First-principles data

Cs5AsSe4Cl2 [Amm2]; r2SCAN+rVV10 shifted to the HSE06 gap; refractive index n (λ → ∞): 1.87; high-frequency relative permittivity: 3.49; refractive index at 589 nm: 1.95; optical birefringence (λ → ∞): 0.012; refractive-index anisotropy at 589 nm: 0.019; direct optical absorption onset E_onset at 1 μm⁻¹: 2.92 eV
La4P2Se [R-3m]; r2SCAN+rVV10; main component Vzz of the EFG tensor at P: 0.34 ×10²¹ V/m²; EFG asymmetry parameter η at the P site: 0.00; main component Vzz of the EFG tensor at Se: -0.58 ×10²¹ V/m²; EFG asymmetry parameter η at the Se site: 0.00
MgAgAu4Al2 [R-3m]; r²SCAN; main component Vzz of the EFG tensor at Mg: -0.22 ×10²¹ V/m²; EFG asymmetry parameter η at the Mg site: 0.00; unsigned quadrupole coupling constant (QCC) of Mg: 1.07 MHz; highest nuclear quadrupole resonance frequency of magnesium: 0.322 MHz; main component Vzz of the EFG tensor at Ag: 0.74 ×10²¹ V/m²; EFG asymmetry parameter η at the Ag site: 0.00
C9H14N2O2 [P21]; r2SCAN+rVV10; E(VB) − E(VB−1): 0.02 eV
Sr3CaY3Se8 [R-3m]; r2SCAN+rVV10; main component Vzz of the EFG tensor at Sr: 1.91 ×10²¹ V/m²; EFG asymmetry parameter η at the Sr site: 0.69; unsigned quadrupole coupling constant (QCC) of Sr: 14.1 MHz; highest nuclear quadrupole resonance frequency of strontium: 2.25 MHz; main component Vzz of the EFG tensor at Ca: 0.31 ×10²¹ V/m²; EFG asymmetry parameter η at the Ca site: 0.00
PCl3 [Pnma]; r2SCAN+rVV10; 3p-projected electron count per P site in the occupied bands: 2.5; 3p-projected electron count per Cl site in the occupied bands: 5.3; occupied Cl 3p band centre relative to the VBM: -2.73 eV
Ta2FeIr9 [P4/mmm]; r²SCAN; modulus of rigidity (G): 199 GPa; tensile modulus: 498 GPa; Poisson's coefficient ν: 0.25; mass per unit volume: 20.5 g/cm³; hydrostatic bulk modulus: 333 GPa; AU: 0.39
CaMgBi [I4/mmm]; r2SCAN+rVV10; main component Vzz of the EFG tensor at Ca: 0.26 ×10²¹ V/m²; EFG asymmetry parameter η at the Ca site: 0.00; unsigned quadrupole coupling constant (QCC) of Ca: 0.256 MHz; highest nuclear quadrupole resonance frequency of calcium: 0.055 MHz; main component Vzz of the EFG tensor at Mg: -0.68 ×10²¹ V/m²; EFG asymmetry parameter η at the Mg site: 0.00